{"compound": "Al on the Zn site at the 180° domain boundary on the (11-20) plane in wurtzite ZnO", "system": "armchair 180° wall, charge state +1, A = 116 Å² per defect, wall moved as a whole and held flat", "method": "HSE06 on r2SCAN+rVV10 geometries", "remark": "not checked against measurements; uncorrected for its images' field, which can attract the wall", "migration barrier for the domain-wall step through the defect, easier direction [eV]": 1.119, "activation energy of the single wall step that crosses the defect, taken in the harder direction [eV]": 1.120, "ΔE_barrier for the DW to pass the defect, overall, easier direction [eV]": 1.123, "overall energy barrier for the domain wall to pass the defect, harder direction [eV]": 1.123}
{"compound": "Y on the Zr sublattice at the 180° domain boundary on (100) in polar orthorhombic ZrO2 (Pca2_1, No. 29)", "system": "same tetragonal distortion in both domains, no polar-layer offset, q = -1, defect at nonpolar parent coordinates (0, 0, 0), 51 Å² of DW per defect, DW motion without O leaving its cation tetrahedron", "method": "PBEsol on r2SCAN+rVV10 geometries", "remark": "not checked against measurements; the fixed cell favours places midway through a step; depends on the cell's width; uncorrected for its images' field, which can attract the wall", "migration barrier for the domain-wall step through the defect, easier direction [eV]": 0.037, "activation energy of the single wall step that crosses the defect, taken in the harder direction [eV]": 0.043, "ΔE_barrier for the DW to pass the defect, overall, easier direction [eV]": 0.253, "overall energy barrier for the domain wall to pass the defect, harder direction [eV]": 0.257}
{"compound": "Gd in place of Al at the 180° domain wall on (21-30) in wurtzite AlN", "system": "an IDB* with a kink every 2½ cells, whose step moves those kinks, charge 0, one defect per 82 Å² of wall", "method": "LDA on r2SCAN+rVV10 geometries", "remark": "not checked against measurements", "migration barrier for the domain-wall step through the defect, easier direction [eV]": 0.746, "activation energy of the single wall step that crosses the defect, taken in the harder direction [eV]": 0.783, "ΔE_barrier for the DW to pass the defect, overall, easier direction [eV]": 1.112, "overall energy barrier for the domain wall to pass the defect, harder direction [eV]": 1.125, "domain-wall motion barrier without the defect, for the same wall area [eV]": 0.976}
{"compound": "Ge in place of Zr at the 180° domain wall on (010) in polar orthorhombic (Pca21) ZrO2", "system": "with the tetragonal pattern reversed and the polar layers in register, which is locally Pbca, charge 0, defect at (0, 0, 0) of the non-polar parent's cell, one defect per 54 Å² of wall, wall moving with oxygen crossing the cation plane", "method": "r2SCAN on r2SCAN+rVV10 geometries", "remark": "not checked against measurements", "migration barrier for the domain-wall step through the defect, easier direction [eV]": 0.461, "activation energy of the single wall step that crosses the defect, taken in the harder direction [eV]": 0.914, "ΔE_barrier for the DW to pass the defect, overall, easier direction [eV]": 1.145, "overall energy barrier for the domain wall to pass the defect, harder direction [eV]": 1.146, "domain-wall motion barrier without the defect, for the same wall area [eV]": 0.688}
{"compound": "Nb in place of Ti at the 180° domain wall on (100) in tetragonal PbTiO3", "system": "with a and b clamped to SrTiO3, charge +1, defect at (0.5, 0.5, 0.5) of the non-polar parent's cell, one defect per 65 Å² of wall, wall moving held flat", "method": "r2SCAN+rVV10", "remark": "not checked against measurements; uncorrected for its images' field, which can attract the wall", "migration barrier for the domain-wall step through the defect, easier direction [eV]": 0.308, "activation energy of the single wall step that crosses the defect, taken in the harder direction [eV]": 0.308, "ΔE_barrier for the DW to pass the defect, overall, easier direction [eV]": 0.346, "overall energy barrier for the domain wall to pass the defect, harder direction [eV]": 0.346}
{"compound": "Y on the Al site at the 180° domain boundary on the (21-30) plane in wurtzite AlN", "system": "inversion domain boundary (IDB*) stepping via migration of its kinks, kink spacing 2½ cells, +2% biaxial strain normal to the polar axis, q = 0, 82 Å² of wall per defect", "method": "HSE06 on r2SCAN+rVV10 geometries", "remark": "not checked against measurements", "migration barrier for the domain-wall step through the defect, easier direction [eV]": 0.629, "activation energy of the single wall step that crosses the defect, taken in the harder direction [eV]": 0.652, "ΔE_barrier for the DW to pass the defect, overall, easier direction [eV]": 0.979, "overall energy barrier for the domain wall to pass the defect, harder direction [eV]": 1.047, "domain-wall motion barrier without the defect, for the same wall area [eV]": 0.824}
{"compound": "scandium substituting for titanium at the 180-degree domain wall on (100) in tetragonal PbTiO3", "system": "a and b locked to those of SrTiO3, defect with q = -1 at (0.5, 0.5, 0.5) (non-polar parent cell, fractional), A_wall = 65 Å² per defect, flat-wall switching path", "method": "PBEsol on r2SCAN+rVV10 geometries", "remark": "not checked against measurements; uncorrected for its images' field, which can attract the wall", "migration barrier for the domain-wall step through the defect, easier direction [eV]": 0.195, "activation energy of the single wall step that crosses the defect, taken in the harder direction [eV]": 0.196, "ΔE_barrier for the DW to pass the defect, overall, easier direction [eV]": 0.409, "overall energy barrier for the domain wall to pass the defect, harder direction [eV]": 0.409}
{"compound": "W-on-Nb substitutional defect at the 180° ferroelectric domain wall parallel to (11-20) in R3c LiNbO3", "system": "Y-wall, charge state +1, defect site (0.5, 0.5, 0.5) in rhombohedral coordinates of the non-polar reference structure, 82 Å² wall area per defect", "method": "LDA on r2SCAN+rVV10 geometries", "remark": "not checked against measurements; uncorrected for its images' field, which can attract the wall", "migration barrier for the domain-wall step through the defect, easier direction [eV]": 0.111, "activation energy of the single wall step that crosses the defect, taken in the harder direction [eV]": 0.113, "ΔE_barrier for the DW to pass the defect, overall, easier direction [eV]": 0.222, "overall energy barrier for the domain wall to pass the defect, harder direction [eV]": 0.225}
{"compound": "Sc on the Al site at the 180° domain boundary on the (10-10) plane in wurtzite AlN", "system": "IDB*-type inversion domain wall (zigzag), defect in the 0 charge state, areal defect density 1/93 Å⁻², flat-wall migration", "method": "LDA on r2SCAN+rVV10 geometries", "remark": "not checked against measurements", "migration barrier for the domain-wall step through the defect, easier direction [eV]": 2.910, "activation energy of the single wall step that crosses the defect, taken in the harder direction [eV]": 3.033, "ΔE_barrier for the DW to pass the defect, overall, easier direction [eV]": 3.070, "overall energy barrier for the domain wall to pass the defect, harder direction [eV]": 3.086, "domain-wall motion barrier without the defect, for the same wall area [eV]": 2.976}
{"compound": "O on the N site at the 180° domain boundary on the (10-10) plane in wurtzite AlN", "system": "IDB*-type inversion domain wall (zigzag), defect in the +1 charge state, areal defect density 1/185 Å⁻², flat-wall migration", "method": "LDA on r2SCAN+rVV10 geometries", "remark": "not checked against measurements; uncorrected for its images' field, which can attract the wall", "migration barrier for the domain-wall step through the defect, easier direction [eV]": 5.325, "activation energy of the single wall step that crosses the defect, taken in the harder direction [eV]": 5.528, "ΔE_barrier for the DW to pass the defect, overall, easier direction [eV]": 5.924, "overall energy barrier for the domain wall to pass the defect, harder direction [eV]": 5.924}
{"compound": "Hf on the Zr sublattice at the 180° domain boundary on (100) in polar orthorhombic ZrO2 (Pca2_1, No. 29)", "system": "same tetragonal distortion in both domains, no polar-layer offset, q = 0, defect at nonpolar parent coordinates (0, 0, 0), 51 Å² of DW per defect, DW motion without O leaving its cation tetrahedron", "method": "PBEsol on r2SCAN+rVV10 geometries", "remark": "not checked against measurements; the fixed cell favours places midway through a step; depends on the cell's width", "migration barrier for the domain-wall step through the defect, easier direction [eV]": 0.244, "activation energy of the single wall step that crosses the defect, taken in the harder direction [eV]": 0.244, "ΔE_barrier for the DW to pass the defect, overall, easier direction [eV]": 0.248, "overall energy barrier for the domain wall to pass the defect, harder direction [eV]": 0.249}
{"compound": "La in place of Zr paired with a vacancy of O at the 180° domain wall on (010) in polar orthorhombic (Pca21) ZrO2", "system": "with the tetragonal pattern reversed and the polar layers in register, which is locally Pbca, charge +1, defect at (0, 0, 0) and (-0.25, -0.25, -0.25) of the non-polar parent's cell, 3-fold O site, one defect per 54 Å² of wall, wall moving with oxygen crossing the cation plane", "method": "HSE06 on r2SCAN+rVV10 geometries", "remark": "not checked against measurements; the defect changes its form as the wall passes; a layer can be half reversed, so the wall's places are only nominal; uncorrected for its images' field, which can attract the wall", "migration barrier for the domain-wall step through the defect, easier direction [eV]": 0.749, "activation energy of the single wall step that crosses the defect, taken in the harder direction [eV]": 1.963, "ΔE_barrier for the DW to pass the defect, overall, easier direction [eV]": 0.893, "overall energy barrier for the domain wall to pass the defect, harder direction [eV]": 2.041}
{"compound": "proton bound to O at the 180° domain wall on (11-20) in R3c LiNbO3", "system": "Y-wall, charge state +1, defect site (0.875, 0.25, 0.625) in rhombohedral coordinates of the non-polar reference structure, 82 Å² wall area per defect", "method": "HSE06 on r2SCAN+rVV10 geometries", "remark": "not checked against measurements; uncorrected for its images' field, which can attract the wall", "migration barrier for the domain-wall step through the defect, easier direction [eV]": 0.020, "activation energy of the single wall step that crosses the defect, taken in the harder direction [eV]": 0.097, "ΔE_barrier for the DW to pass the defect, overall, easier direction [eV]": 0.554, "overall energy barrier for the domain wall to pass the defect, harder direction [eV]": 0.576}
{"compound": "B on the Al site at the 180° domain boundary on the (21-30) plane in wurtzite AlN", "system": "inversion domain boundary (IDB*) stepping via migration of its kinks, kink spacing 2½ cells, -2% biaxial strain normal to the polar axis, q = 0, 81 Å² of wall per defect", "method": "LDA on r2SCAN+rVV10 geometries", "remark": "not checked against measurements", "migration barrier for the domain-wall step through the defect, easier direction [eV]": 0.920, "activation energy of the single wall step that crosses the defect, taken in the harder direction [eV]": 0.925, "ΔE_barrier for the DW to pass the defect, overall, easier direction [eV]": 1.496, "overall energy barrier for the domain wall to pass the defect, harder direction [eV]": 1.496, "domain-wall motion barrier without the defect, for the same wall area [eV]": 1.209}
{"compound": "In on the Ga site at the 180° domain boundary on the (10-10) plane in wurtzite GaN", "system": "IDB*-type inversion domain wall (zigzag), defect in the 0 charge state, areal defect density 1/99 Å⁻², flat-wall migration", "method": "r2SCAN on r2SCAN+rVV10 geometries", "remark": "not checked against measurements", "migration barrier for the domain-wall step through the defect, easier direction [eV]": 3.554, "activation energy of the single wall step that crosses the defect, taken in the harder direction [eV]": 3.629, "ΔE_barrier for the DW to pass the defect, overall, easier direction [eV]": 3.653, "overall energy barrier for the domain wall to pass the defect, harder direction [eV]": 3.661, "domain-wall motion barrier without the defect, for the same wall area [eV]": 3.418}
{"compound": "nitrogen substituting for oxygen at the 180-degree domain wall on (100) in tetragonal PbTiO3", "system": "a and b locked to those of SrTiO3, defect with q = -1 at (0, 0.5, 0.5) (non-polar parent cell, fractional), A_wall = 65 Å² per defect, flat-wall switching path", "method": "HSE06 on r2SCAN+rVV10 geometries", "remark": "not checked against measurements; uncorrected for its images' field, which can attract the wall; may not be converged with the cell's length", "migration barrier for the domain-wall step through the defect, easier direction [eV]": 0.349, "activation energy of the single wall step that crosses the defect, taken in the harder direction [eV]": 0.379, "ΔE_barrier for the DW to pass the defect, overall, easier direction [eV]": 0.444, "overall energy barrier for the domain wall to pass the defect, harder direction [eV]": 0.444}
{"compound": "a vacancy of N at the 180° domain wall on (10-10) in wurtzite AlN", "system": "the zigzag inversion boundary IDB*, charge +1, one defect per 185 Å² of wall, wall moving held flat", "method": "LDA on r2SCAN+rVV10 geometries", "remark": "not checked against measurements; uncorrected for its images' field, which can attract the wall", "migration barrier for the domain-wall step through the defect, easier direction [eV]": 5.080, "activation energy of the single wall step that crosses the defect, taken in the harder direction [eV]": 5.315, "ΔE_barrier for the DW to pass the defect, overall, easier direction [eV]": 6.005, "overall energy barrier for the domain wall to pass the defect, harder direction [eV]": 6.016}
{"compound": "P on the N site at the 180° domain boundary on the (11-20) plane in wurtzite AlN", "system": "armchair 180° wall, charge state 0, A = 107 Å² per defect, wall moved as a whole and held flat", "method": "LDA on r2SCAN+rVV10 geometries", "remark": "not checked against measurements", "migration barrier for the domain-wall step through the defect, easier direction [eV]": 1.727, "activation energy of the single wall step that crosses the defect, taken in the harder direction [eV]": 1.727, "ΔE_barrier for the DW to pass the defect, overall, easier direction [eV]": 2.115, "overall energy barrier for the domain wall to pass the defect, harder direction [eV]": 2.115, "domain-wall motion barrier without the defect, for the same wall area [eV]": 1.946}
{"compound": "Mn in place of Al at the 180° domain wall on (10-10) in wurtzite AlN", "system": "the zigzag inversion boundary IDB*, charge -1, one defect per 93 Å² of wall, wall moving held flat", "method": "PBEsol on r2SCAN+rVV10 geometries", "remark": "not checked against measurements; uncorrected for its images' field, which can attract the wall", "migration barrier for the domain-wall step through the defect, easier direction [eV]": 2.778, "activation energy of the single wall step that crosses the defect, taken in the harder direction [eV]": 2.997, "ΔE_barrier for the DW to pass the defect, overall, easier direction [eV]": 3.010, "overall energy barrier for the domain wall to pass the defect, harder direction [eV]": 3.019}
{"compound": "a vacancy of Ga at the 180° domain wall on (10-10) in wurtzite GaN", "system": "the zigzag inversion boundary IDB*, charge -3, one defect per 99 Å² of wall, wall moving held flat", "method": "r2SCAN+rVV10", "remark": "not checked against measurements; uncorrected for its images' field, which can attract the wall", "migration barrier for the domain-wall step through the defect, easier direction [eV]": 2.054, "activation energy of the single wall step that crosses the defect, taken in the harder direction [eV]": 3.022, "ΔE_barrier for the DW to pass the defect, overall, easier direction [eV]": 4.133, "overall energy barrier for the domain wall to pass the defect, harder direction [eV]": 4.202}
{"compound": "Al on the Hf sublattice at the 180° domain boundary on (010) in polar orthorhombic Hf0.5Zr0.5O2 (Pca2_1, No. 29)", "system": "Pbca-like wall with tetragonal mode reversed and polar layers in registry, layered cation order along c, q = -1, defect at (0, 0, 0) in the nonpolar parent cell, one defect per 53 Å² of wall, wall motion with O passing through the cation plane", "method": "r2SCAN on r2SCAN+rVV10 geometries", "remark": "not checked against measurements; uncorrected for its images' field, which can attract the wall", "migration barrier for the domain-wall step through the defect, easier direction [eV]": 0.619, "activation energy of the single wall step that crosses the defect, taken in the harder direction [eV]": 0.874, "ΔE_barrier for the DW to pass the defect, overall, easier direction [eV]": 1.037, "overall energy barrier for the domain wall to pass the defect, harder direction [eV]": 1.045}
{"compound": "Ga on the Zn site at the 180° domain boundary on the (21-30) plane in wurtzite ZnO", "system": "IDB* structure, kink-kink separation 2.5 cells, kink-mediated wall motion using the existing kinks, defect charge state q = +1, areal density 1/(89 Å²) on the wall", "method": "PBEsol on r2SCAN+rVV10 geometries", "remark": "not checked against measurements; uncorrected for its images' field, which can attract the wall", "migration barrier for the domain-wall step through the defect, easier direction [eV]": 0.514, "activation energy of the single wall step that crosses the defect, taken in the harder direction [eV]": 0.514, "ΔE_barrier for the DW to pass the defect, overall, easier direction [eV]": 0.563, "overall energy barrier for the domain wall to pass the defect, harder direction [eV]": 0.578}
{"compound": "Gd on the Hf sublattice at the 180° domain boundary on (010) in polar orthorhombic Hf0.5Zr0.5O2 (Pca2_1, No. 29)", "system": "Pbca-like wall with tetragonal mode reversed and polar layers in registry, layered cation order along c, q = -1, defect at (0, 0, 0) in the nonpolar parent cell, one defect per 53 Å² of wall, wall motion with O passing through the cation plane", "method": "r2SCAN on r2SCAN+rVV10 geometries", "remark": "not checked against measurements; uncorrected for its images' field, which can attract the wall", "migration barrier for the domain-wall step through the defect, easier direction [eV]": 0.859, "activation energy of the single wall step that crosses the defect, taken in the harder direction [eV]": 0.907, "ΔE_barrier for the DW to pass the defect, overall, easier direction [eV]": 0.859, "overall energy barrier for the domain wall to pass the defect, harder direction [eV]": 0.907}
{"compound": "Ca on the Al site at the 180° domain boundary on the (10-10) plane in wurtzite AlN", "system": "IDB*-type inversion domain wall (zigzag), defect in the -1 charge state, areal defect density 1/93 Å⁻², flat-wall migration", "method": "r2SCAN on r2SCAN+rVV10 geometries", "remark": "not checked against measurements; uncorrected for its images' field, which can attract the wall", "migration barrier for the domain-wall step through the defect, easier direction [eV]": 3.221, "activation energy of the single wall step that crosses the defect, taken in the harder direction [eV]": 3.528, "ΔE_barrier for the DW to pass the defect, overall, easier direction [eV]": 3.414, "overall energy barrier for the domain wall to pass the defect, harder direction [eV]": 3.528}